Computed values

| Compound | Symmetry | Theory | Result |
|---|---|---|---|
| MgTl3Na3I8 | #166 | r2SCAN+rVV10 | electric field gradient V_zz at Mg 0.035 ×10²¹ V/m²; (V_xx − V_yy)/V_zz at the Mg site 0.00; Mg quadrupolar coupling constant C_Q (absolute value) 0.169 MHz; highest Mg NQR frequency 0.051 MHz |
| Tl3AgPu2O9 | P-3m1 | r2SCAN+U | electric field gradient V_zz at Ag -0.78 ×10²¹ V/m²; (V_xx − V_yy)/V_zz at the Ag site 0.00 |
| Cs2CeAs2O6 | C2/m | r2SCAN+rVV10 | electric field gradient V_zz at Cs 12.9 ×10²¹ V/m²; (V_xx − V_yy)/V_zz at the Cs site 0.00; Cs quadrupolar coupling constant C_Q (absolute value) 1.07 MHz; highest Cs NQR frequency 0.229 MHz; electric field gradient V_zz at Ce 14.1 ×10²¹ V/m²; (V_xx − V_yy)/V_zz at the Ce site 0.03 |
| Bi2RhSr | #63 | r2SCAN+rVV10 | electric field gradient V_zz at Sr 1.63 ×10²¹ V/m²; (V_xx − V_yy)/V_zz at the Sr site 0.16; Sr quadrupolar coupling constant C_Q (absolute value) 12.0 MHz; highest Sr NQR frequency 2.00 MHz; electric field gradient V_zz at Rh 0.83 ×10²¹ V/m²; (V_xx − V_yy)/V_zz at the Rh site 0.09 |
| ZnMg2Ca | #63 | r2SCAN meta-GGA | electric field gradient V_zz at Ca -0.94 ×10²¹ V/m²; (V_xx − V_yy)/V_zz at the Ca site 0.92; Ca quadrupolar coupling constant C_Q (absolute value) 0.927 MHz; highest Ca NQR frequency 0.180 MHz; electric field gradient V_zz at Zn 3.94 ×10²¹ V/m²; (V_xx − V_yy)/V_zz at the Zn site 0.46 |
| SnAuSc4N2 | #187 | r2SCAN meta-GGA | electric field gradient V_zz at Sn -36.4 ×10²¹ V/m²; (V_xx − V_yy)/V_zz at the Sn site 0.00; electric field gradient V_zz at N 0.08 ×10²¹ V/m²; (V_xx − V_yy)/V_zz at the N site 0.00; N quadrupolar coupling constant C_Q (absolute value) 0.041 MHz; highest N NQR frequency 0.030 MHz |
| RuCuCa2O6 | #14 | r2SCAN+U | electric field gradient V_zz at Ca -2.09 ×10²¹ V/m²; (V_xx − V_yy)/V_zz at the Ca site 0.20; Ca quadrupolar coupling constant C_Q (absolute value) 2.07 MHz; highest Ca NQR frequency 0.441 MHz; electric field gradient V_zz at Cu -2.01 ×10²¹ V/m²; (V_xx − V_yy)/V_zz at the Cu site 0.95 |
| ThAg3Br2Cl6 | #12 | r2SCAN+rVV10 | electric field gradient V_zz at Th 11.4 ×10²¹ V/m²; (V_xx − V_yy)/V_zz at the Th site 0.23; Th quadrupolar coupling constant C_Q (absolute value) 855 MHz; highest Th NQR frequency 254 MHz; electric field gradient V_zz at Br -31.4 ×10²¹ V/m²; (V_xx − V_yy)/V_zz at the Br site 0.84 |